DFT results

amorphous In-Ga-Zn-O (In:Ga:Zn = 2:1:2), In atom (with a share of the trapped electrons; neighbours O at 2.03, 2.16 and 2.19 Å; nearest metal Zn at 2.69 Å; 1.64 Å from the defect) at an O vacancy with one H 3.5 Å away (charge -1; as H on metal; the missing O was bonded to 2 In and 1 Zn; the metals nearest to the vacant site are In at 1.6 Å, Zn at 1.7 Å, Zn at 1.8 Å, In at 3.6 Å and Zn at 4.0 Å) | LAK on r²SCAN geometries (remark: such values missed their lab check, which had only other elements; a learned potential made the glass; metals trap two of the electrons, and in HSE06 such forms are almost never as stable as charge +1) | ¹¹⁵In quadrupolar coupling constant C_Q: -358 MHz | quadrupole asymmetry parameter η: 0.54
Si(001) with an overlayer of Al2O3, O atom (bonded to 3 Al at 1.72 to 2.02 Å; 2.4 Å from the defect's centre; 2.3 Å into the amorphous Al2O3 from the interface) at an O vacancy (charge 0; 3.8 Å into the amorphous Al2O3 from the interface) in a stack | PBEsol ΔSCF on HSE06 geometries (remark: atoms' shifts narrowly missed their lab check; one small model of the interface; includes a wider rearrangement of the stack) | O 1s CLS vs. mean BE inside defect-free a-Al2O3: -0.91 eV | initial-state component of the O 1s binding-energy shift, referenced to the average peak position inside the pristine a-Al2O3: -0.51 eV | O 1s binding energy shift arising from final-state effects, relative to the average line inside the amorphous Al2O3 in the absence of the defect: -0.40 eV
hexagonal La2O3, Y–O complex (Y_La–O_i), charge -1, spin 1/2, about Cs symmetry, nucleus: O with 1 O at 2.09 Å, 1 Y at 2.17 Å and 2 La at 2.39 Å, part of the defect and with the most spin | HSE06 hybrid DFT (remark: this charge is never the stable one) | PAW-sphere p spin population of the atom: 0.456 electrons
(Sr, Ta)-codoped t-ZrO2 (P42/nmc) with dopants on 6.25% and 12.5% of cation sites, respectively, cell and ions relaxed to zero stress, single Zr26Ta4Sr2O64 SQS cell | r²SCAN+rVV10 (remark: the tetragonal cell is distorted, and is tetragonal only on average) | unit-cell volume per cation site: 34.67 Å^3
RuO2/o-Hf0.5Zr0.5O2/RuO2 stack in short circuit ((001)-oriented Pca2_1 film, O-terminated (100) electrodes), 8 cation planes thick, ordered alloy, rutile RuO2 strained to fit the film, abrupt single-domain model, polarization counted from cubic fluorite, with 1/2 O removed and 1/2 N added for each outermost cation at its top interface, at the bottom electrode | RPBE on r²SCAN+rVV10 geometries (remark: the same calculation in r2SCAN+rVV10 missed its lab check; an electrode reconstructed; sensitive to spin; includes any change in the interface's bonding) | electron barrier change ΔΦn upon polarization switching (away from the electrode minus toward it): 1.69 eV
hydroxylated (-111) face of monoclinic-phase HfO2 with singly coordinated OH at 2.3 nm⁻² and bridging OH at 2.3 nm⁻², loss peak (mostly the O-H stretch of OH bonded to Hf) in the infrared difference spectrum (after less before, reacting groups only, field normal to the surface, 20 cm-1 line width) of the step O-H* + O-Hf(OH)3* → (O)2Hf(OH)2* + H2O (earlier: HfCl4 binds at O-H and loses Cl as HCl, then H2O replaces the grafted group's Cl with OH, releasing HCl (three times)), 1.3 nm² supercell | r²SCAN+rVV10 (remark: not checked against measurements; the product may have lower forms) | IR intensity loss per cell (equivalent single line of the same peak height): 130 km/mol
ZrHfO4 (#7), F–La complex (F_O–La_Hf), polar orthorhombic phase, Hf and Zr in alternate (001) planes, charge +1, spin 1/2, on the O site with 1 Hf and 2 Zr at a mean 2.11 Å, about C1 symmetry, nucleus: F with 2 Zr at 2.12 to 2.21 Å and 1 La at 2.45 Å, part of the defect, 3.41 Å from the atom with the most spin | HSE06 hybrid DFT (remark: a lower, rearranged state exists; in a test radical the isotropic part was over 25% off the all-electron value) | ¹⁹F isotropic hfc constant: 0.35 MHz | anisotropic ¹⁹F hyperfine constant b (A∥ = a + 2b): 1.35 MHz
V-substituted ZnO (P63mc, Zn-site dopant fraction 1.39%, dopant density 5.9×10²⁰ cm⁻³), regularly spaced neutral dopants, constrained to the pristine r2SCAN cell, no SO coupling | TASK on r²SCAN geometries (remark: the same calculation in HSE06 missed its lab check) | theoretical host band gap change from the same number of free electrons alone (jellium countercharge, no dopant atoms): -0.029 eV | upward shift of the absorption onset energy (pristine host, same electron density, uniform neutralising background): 0.857 eV | m*e,opt of the undoped host at matched carrier density with jellium compensation: 0.397 mₑ | unscreened Drude plasma energy with the dopants replaced by jellium at the same free-electron density: 1.43 eV
Ge-I, S–O complex (S_Ge–O_i), at the measured lattice, charge +1, Cs symmetry, local vibrational mode: the highest of 3, an asymmetric Ge-O-Ge stretch | r2SCAN meta-GGA (remark: the cell may be too small) | isotopic shift in harmonic frequency when the defect's ¹⁶O is replaced by ¹⁸O: -43.4 cm^-1
amorphous indium-gallium oxide (1:1 In:Ga), O atom (bonded to 1 In and 3 Ga; to 1 In and 2 Ga without the defect; 2.61 Å from the defect) at interstitial H (charge -1; as H on metal; nearest metals Ga at 1.7 Å, Ga at 2.0 Å, In at 3.1 Å, In at 3.1 Å and In at 3.3 Å) | HSE06 on r²SCAN geometries (remark: such values missed their lab check; a learned potential made the glass; usually not the lowest form at this charge) | ¹⁷O quadrupole coupling constant (C_Q): 4.09 MHz
silanol-terminated SiO2(101) in the α-cristobalite structure, αOH = 4.9 OH/nm² (single silanols only), reaction O-H* + Cr(acac)3 → O-Cr(acac)2* + Hacac (first ligand exchange), surface cell area 1.63 nm² | rev-vdW-DF2//r²SCAN+rVV10 (remark: r2SCAN+rVV10 missed its lab check on barriers; a structure isn't fully relaxed; the saddle may be that of another motion) | ETS − E(separated reactants): -0.03 eV
GeSe2 glass, one CO2 molecule, most stable site in a single supercell, center 2.96 Å from the nearest unperturbed host atom, shortest guest–host distance d(O–Se) = 3.05 Å | r²SCAN+rVV10 (remark: not checked against measurements; a learned potential made the glass) | insertion energy (from the gas phase, negative when bound): -0.27 eV | vibrational zero-point contribution to the solution energy E_sol: 0.02 eV
hydroxylated wz-ZnO(0001) (5.6 μ-OH nm⁻²), C atom (bonded to 3 H and N; C-N 1.45 Å; one of 4 alike) of intact adsorbed HfCp(NMe2)3, surface coverage 0.92 nm⁻² | HSE06 ΔSCF on r²SCAN+rVV10 geometries (remark: not checked against measurements; the slab has an unscreened polarization field; partly dissociated, with a bond stretched by over 18%; a bond of the surface opens) | shift in C 1s core-electron binding energy (CEBE) from C coordinated to 3 H and one N in an isolated HfCp(NMe2)3 molecule: -2.97 eV
near-interface oxygen vacancy in a-La2O3/a-SiO2, mixed La/Si coordination (3 La, 1 Si), 0.8 Å inside a-La2O3 from interface 2 | HISS (remark: one site in one model; the defect moves or rebonds away from this site; a nearby site is lower; a lower state of another sort isn't counted; not converged with the cell's size; a lower structure may be missing; the same calculation in HSE06 missed its lab check) | Fermi level above the amorphous La2O3 VBM at which charge states +2 and +1 have equal formation energy: 2.07 eV
C-type Y2O3, Al substituting for Y (Al_Y), Y site in a shell of 6 O, mean radius 2.28 Å, charge states 0 and -1 with net moments of 0 μB and 1 μB respectively | HISS | offset ΔQ of the potential energy curve minima for charge states 0 and -1: 2.74 amu^½ Å | max. atomic displacement, 0/-1: 0.14 Å
diamond cubic Si (Fd-3m), In on Si's site next to In on Si's site, net spin 0 μB at charge 0 and 1 μB at charge -1 | HSE06 hybrid DFT | (0/-1) charge transition level above the VBM: 0.80 eV | (0/-1) charge transition level below the CBM: 0.33 eV